Simulation summary

Task: estimate the HSE result for polar orthorhombic (Pca21) Hf0.25Zr0.75O2 with Ce on 6.25% of the cation sites (stress-free, one quasi-random Zr23Hf7Ce2O64 cell, single domain, axis 1 the long one and 3 along the polarization as counted from fluorite) (remark: not checked against measurements).
Answer: piezoelectric constant d33 -1.8 pm/V, piezoelectric constant d31 -4.2 pm/V, piezoelectric constant d32 -2.3 pm/V, piezoelectric constant d15 -3.7 pm/V, piezoelectric constant d24 6.9 pm/V and piezoelectric constant d33,f of a clamped film (along c) -3.69 pm/V

Q: What does transition-state theory on r2SCAN+rVV10 give for the reaction Si3H8(g) → SiH(SiH3)2* + H* (dissociative adsorption) at neighbouring atoms of two dimers in one row (bare Si and bare Si) on hydrogen-passivated (2×1) reconstruction of the silicon (001) surface, outside the reaction site (2.36 nm² supercell) (remark: this method missed its lab check on barriers; the saddle may be that of another motion)?
A: The log10 of the rate of crossing the barrier in s⁻¹ (from the gas at 1 Torr, per free site, 400 °C) is 3.4, the log10 of the rate of crossing the barrier in s⁻¹ (from the gas at 1 Torr, per free site, 600 °C) is 2.9, the log10 of the rate of crossing the barrier in s⁻¹ (from the gas at 1 Torr, per free site, 800 °C) is 2.5 and the log10 of the rate of crossing the barrier in s⁻¹ (from the gas at 1 Torr, per free site, 1000 °C) is 2.3.

Q: What does RPBE//rev-vdW-DF2 give for the surface reaction CH3C(CH)O_ads → CH3CCH_ads + O_ads on CoAl(110), Al/Co termination?
A: The activation barrier from the adsorbed reactant is 0.50 eV.

Task: estimate the transition-state theory on rev-vdW-DF2//r2SCAN+rVV10 result for the reaction O-H* + RuCpEt(CO)2 → O-RuEt(CO)2* + CpH (RuCpEt(CO)2 = dicarbonyl(cyclopentadienyl)(ethyl)ruthenium) on amorphous HfO2 with 6.7 OH per nm² (1.19 nm² cell, gas at 10 Pa) (remark: this method missed its lab check on sticking probabilities; a higher saddle may lie on the way; one patch of a glass that a learned potential made).
Answer: Arrhenius activation energy of the reaction from the adsorbed state (250 °C) 1.27 eV, log10 of the rate constant of the reaction from the adsorbed state in s⁻¹ (250 °C) 0.2, log10 of the reverse rate constant in s⁻¹ (250 °C) 8.1 and log10 of the reaction probability per collision (250 °C) -10.9

Q: What does r²SCAN give for S at the Σ11 (113)[1-10] symmetric tilt grain boundary in fcc Cu (one solute atom per 0.85 nm²) (remark: this method missed its lab check)?
A: The segregation energy from a substitutional site in bulk Cu (negative if bound) (most stable site) is -0.38 eV.

Task: estimate the r²SCAN result for wurtzite GaN with 20.8% B on the cation sublattice (single-domain, fully relaxed Ga38B10N48 supercell, one special quasi-random structure) (remark: the same calculation in r2SCAN+rVV10 missed its lab check; functionals disagree widely).
Answer: piezoelectric constant d33 0.7 pm/V and piezoelectric constant d33,f of a clamped film (along c) 0.24 pm/V

Task: estimate the r²SCAN result for self-trapped holes (a peroxide at charge +2) in amorphous InGaZnO4 (cooled at 3 K/ps) (charge +2, as a peroxide ion, with O bonded to Ga at 1.93 Å, Zn at 2.04 Å, and O bonded to Zn at 1.99 Å, In at 2.28 Å) (remark: a learned potential made the glass).
Answer: O-O bond length 1.492 Å, highest harmonic wavenumber of the defect's atoms, with the host held 848 cm-1 and mean Bader charge of that O -0.71 e

Q: What does ωB97X-D3(BJ) give for gaseous GeMe3F⁺ (doublet, cation of: fluorotrimethylgermane)?
A: The Hirshfeld charge on the Ge atom is 0.64 e, the least positive Hirshfeld charge on one methyl ligand is 0.11 e, the most positive Hirshfeld charge on one methyl ligand is 0.33 e, the Hirshfeld charge on the F atom is -0.19 e, the Hirshfeld spin population on the Ge atom is 0.17 and the lowest Hirshfeld spin population on one methyl ligand is 0.06.

Task: estimate the harmonic transition-state theory on r2SCAN+rVV10//rev-vdW-DF2 result for the surface reaction SiHCH2CHCH2_ads → SiCH2CHCH2_ads + H_ads on CoSi2(110), Co/Si termination (remark: the same calculation in rev-vdW-DF2 missed its lab check on barriers; the saddle has no imaginary mode on a rigid slab).
Answer: log10 of the backward rate constant in s⁻¹ (300 °C, per site at unit coverages) 8.1

Task: estimate the RPBE//rev-vdW-DF2 result for atomic iodine overlayer on the rhodium (111) surface (supercell area of 1.01 nm²).
Answer: mean formation energy per adsorbate (1.0 per nm², against I2(g)) -1.65 eV, mean formation energy per adsorbate (2.0 per nm², against I2(g)) -1.62 eV, mean formation energy per adsorbate (3.0 per nm², against I2(g)) -1.60 eV, mean formation energy per adsorbate (4.0 per nm², against I2(g)) -1.57 eV, mean formation energy per adsorbate (5.0 per nm², against I2(g)) -1.44 eV and mean formation energy per adsorbate (6.0 per nm², against I2(g)) -1.27 eV

Q: What does harmonic transition-state theory on RPBE//rev-vdW-DF2 give for the reaction Sc(cyclo[CCHCHCHCH])* → Sc* + cyclo[CCHCHCHCH]* on Al/Sc-terminated Al3Sc(111) precovered with 13.8 Al per nm² (supercell area of 1.16 nm²) (remark: DFT didn't follow the whole path)?
A: The log10 of the backward rate constant in s⁻¹ (300 °C, per site at unit coverages) is 9.8.

Q: What does r2SCAN+rVV10 give for wurtzite-type AlN with strontium substituted on 8.33% and zirconium on 8.33% of the cation sites (single-domain, fully relaxed Al40Sr4Zr4N48 supercell, one special quasi-random structure)?
A: The clamped-ion piezoelectric constant e33 is -0.51 C/m², the internal-strain part of the piezoelectric constant e33 is 1.99 C/m² and the clamped-ion elastic constant C33 is 415 GPa.

Q: What does B3LYP-D4/C-PCM with no outer waters give for the aqueous [Ca(C6H5O7)(H2O)5]⁻ ion (dodecahedral, singlet, ligand bound by 1 alcohol OH and 2 carboxyl O, protonated at coordinated alcohol O; ligand, in any protonation state: citrate)?
A: The highest harmonic wavenumber is 3850 cm-1.

Task: estimate the HSE result for one extra H2O molecule (intact or dissociated into two OH groups) in amorphous In-Ga-Zn-O (In:Ga:Zn = 5:1:6) (at a site beside a void where it rests at charge 0 as two hydroxyls, with O bonded to Zn at 2.06 Å, In at 2.23 Å, In at 2.42 Å, and O bonded to Zn at 1.93 Å, Zn at 1.98 Å, Zn at 2.13 Å, Fermi level at the conduction band minimum, against water vapour) (remark: a learned potential made the glass; not checked against measurements, and a related check on crystals missed; without dispersion; one site in one model).
Answer: formation energy (charge 0) -1.49 eV

Task: estimate the transition-state theory on r2SCAN-D4//ωB97M-V result for the gas-phase reaction TiEt4 + HF → TiEt3F + C2H6 (remark: not checked against measurements; the reactants first form a complex; the barrier from the reactants' complex may be much higher).
Answer: log10 of the rate per molecule in s⁻¹ under 100 Pa of the co-reactant (200 °C) 3.8, log10 of the rate per molecule in s⁻¹ under 100 Pa of the co-reactant (300 °C) 3.5 and log10 of the rate per molecule in s⁻¹ under 100 Pa of the co-reactant (400 °C) 3.3

Q: What does HISS give for an O vacancy with added Cl near the interface of amorphous Al2O3 on bixbyite In2O3(001) (4.7 Å into the bixbyite In2O3 from interface 1) (remark: one site in one model; shallow levels aren't counted)?
A: The stable charge across the gap of bixbyite In2O3 is 1 e.

Q: What does GGA-PBEsol give for Pd interstitial migration in α-quartz SiO2 (path: the lowest for long-range travel along one line, charge 0) (remark: not checked against measurements)?
A: The migration barrier is 0.11 eV.

Q: What does r2SCAN on r2SCAN+rVV10 geometries give for a free-standing (011) slab of polar orthorhombic (Pca21) Hf0.5Zr0.5O2 with 8 cation layers (c as the polar axis, Hf layers alternating with Zr layers, each surface carrying 1 adsorbed H2O per 37 Å²) (remark: not checked against measurements; includes the effect of the field from its faces' net charge; it may have no barrier to the lower form; only metastable)?
A: The excess energy per surface area (mean of both faces, relative to the crystal and free H2O at 0 K) is 0.954 J/m² and the energy relative to the bulk monoclinic (P21/c) phase and free H2O at 0 K is 333.6 meV per cation.

Q: What does transition-state theory on RPBE//r2SCAN+rVV10 give for the reaction AsH3(g) + H* → AsH2* + H2(g) (exchange with a surface group; the molecule's H atom bonds to the surface group's H atom, and the rest of the molecule stays on the surface) at a surface P atom on H-covered, 2×2-reconstructed In0.5Ga0.5P(001) surface (1.28 nm² periodic cell with one H atom on every dimer) (remark: not checked against measurements; one random arrangement of the alloy)?
A: The log10 of the rate of crossing the barrier in s⁻¹ (from the gas at 1 Torr, per free site, 400 °C) is -8.9, the log10 of the rate of crossing the barrier in s⁻¹ (from the gas at 1 Torr, per free site, 550 °C) is -6.7 and the log10 of the rate of crossing the barrier in s⁻¹ (from the gas at 1 Torr, per free site, 700 °C) is -5.3.

Task: estimate the transition-state theory with Eckart tunneling on ωB97M-V//ωB97X-D3(BJ) result for the gas-phase protolysis Ru(C2H5)Cp(CO)2 + CH3OH → Ru(C2H5)(CH3O)(CO)2 + CpH (remark: this method missed its lab check on rates; part of the path wasn't followed, so the barrier may be higher).
Answer: log10 of the reaction probability per collision (100 °C, high-pressure limit) -25.3, log10 of the reaction probability per collision (200 °C, high-pressure limit) -21.1, log10 of the reaction probability per collision (300 °C, high-pressure limit) -18.4 and log10 of the reaction probability per collision (400 °C, high-pressure limit) -16.5

Task: estimate the LC-ωPBE-D3(BJ)/SMD//B3LYP-D4 result for the aqueous cleavage of the Si-O bond of SiF-O at a corner of the cage Si4O6, whose other corners bear H (a cluster model of SiO2) by HF (3 additional explicit water molecules, 1 M etchant, associative mechanism) (remark: this method missed its lab check).
Answer: Gibbs energy of the reactant complex relative to the separated reactants (25 °C) 28.8 kJ/mol, Gibbs energy of the first transition state relative to the separated reactants (Si-F forms and H transfer, 25 °C) 38.8 kJ/mol, Gibbs energy of the intermediate relative to the separated reactants (adduct, 25 °C) 5.2 kJ/mol, Gibbs energy of the second transition state relative to the separated reactants (Si-O breaks and H transfer, 25 °C) 7.3 kJ/mol and Gibbs energy of the product complex relative to the separated reactants (25 °C) -51.2 kJ/mol

Task: estimate the HSE result for an O vacancy with added H and F near the interface of amorphous Al2O3 on amorphous In3GaZn2O8 (0.4 Å into the amorphous Al2O3 from interface 1) (remark: one site in one model; a lower structure may be missing; not checked against measurements).
Answer: passivation reaction energy (negative if exothermic) exchanging atoms with H2 molecules and F2 molecules (Fermi level at mid-gap of amorphous In3GaZn2O8) -4.39 eV and passivation reaction energy (negative if exothermic) from HF (Fermi level at mid-gap of amorphous In3GaZn2O8) -1.48 eV

Q: What does r²SCAN give for an O atom (bonded to 3 Ga; 3.52 Å from the defect) at an O vacancy (charge +2; the missing O was bonded to 3 Ga; nearest metals Ga at 2.1 Å, Ga at 2.4 Å, Ga at 3.0 Å, Ga at 3.2 Å and Ga at 3.5 Å) in amorphous Ga2O3 (remark: not checked against measurements; a learned potential made the glass; the structure isn't a minimum in HSE06; includes a lasting rearrangement of the glass; without the cell's charged background, about 0.2 eV higher per unit of positive charge; with the core hole its sign may differ)?
A: The initial-state O 1s binding-energy shift (relative to its element's mean in the defect-free film) is 0.66 eV and the initial-state O 1s binding-energy shift (relative to the same atom without the defect) is 0.06 eV.

Task: estimate the PBE0-D3(BJ)//ωB97X-D3(BJ) result for the gas-phase dissociative electron attachment e⁻ + WOCl4(SMe2) → WCl4(SMe2) + O⁻ (remark: not checked against measurements).
Answer: thermochemical threshold energy at 0 K 4.15 eV

Task: estimate the r2SCAN+rVV10 result for PH3 adsorbed on hydroxylated monoclinic ZrO2(-111), with 4.5 bridging OH per nm² (coverage 0.75 per nm², intact) (remark: not checked against measurements).
Answer: adsorption energy (negative if bound) -0.60 eV

Task: estimate the HSE result for Pt replacing Al in 2H-AlN (neutral defect with 3 unpaired electrons).
Answer: distance from Pt to N (the 3 nearest N) 2.08 Å, stretching force constant between Pt and N (the 3 nearest N) 7.7 eV/Å², distance from Pt to N (the 4th nearest N) 2.10 Å and stretching force constant between Pt and N (the 4th nearest N) 7.0 eV/Å²

Q: What does scalar-relativistic LDA give for the Sc–Sc pair (neutral atoms, isolated) (lowest electronic state found, relative to the separated-atom limit) (remark: not checked against measurements)?
A: The interaction energy (0.5 Å apart) is 896.4 eV, the interaction energy (0.6 Å apart) is 528.8 eV, the interaction energy (0.7 Å apart) is 312.3 eV, the interaction energy (0.8 Å apart) is 183.0 eV, the interaction energy (0.9 Å apart) is 113.9 eV and the interaction energy (1 Å apart) is 74.54 eV.

Q: What does r2SCAN with HSE06 band edges give for Sn replacing P in zinc blende BP (chemical potentials referenced to the elemental phases) (remark: not checked against measurements)?
A: The formation energy with Fermi level in mid gap is 3.75 eV and the most stable charge with Fermi level in mid gap is -1 e.

Task: estimate the LDA result for polar orthorhombic (Pca21) ZrO2 with La on 3.12% of the cation sites and Ta on 3.12% of the cation sites (cell and ions relaxed to zero stress, single Zr30LaTaO64 SQS cell) (remark: not checked against measurements).
Answer: calculated band gap (counting any defect levels) 3.60 eV

Q: What does PBE0-D3(BJ)//ωB97X-D3(BJ) give for the gas-phase dissociative ionization e⁻ + HfCl4(OMe2) → HfCl3(OMe2) + Cl⁺ + 2 e⁻ (remark: not checked against measurements)?
A: The thermochemical threshold energy at 0 K is 18.04 eV.

Q: What does RPBE on rescaled r2SCAN geometries give for an extra H atom in amorphous Ti42Si8N50 (mean over cells, without zero-point energy) (remark: not checked against measurements; for H in metallic glasses such barriers are mostly above the measured ones; a learned potential made the glass)?
A: The activation energy of permeation (per atom, from H2 gas) is 1.29 eV.

Task: estimate the DLPNO-CCSD(T)/CBS//B3LYP-D4 plus ωB97M-V/SMD solvation result for the aqueous cleavage of the B-N bond of B(OH)2-NHBH2 (a cluster model of boron nitride) by HF with H3O⁺ (extra explicit H2O: 3, etchant: 1 mol/L, preassociated, mechanism: associative) (remark: this method missed its lab check; the change with temperature is unreliable).
Answer: log10 of the Eyring rate per bond in s⁻¹ (80 °C, 1 mol/L of preassociated etchant) 1.7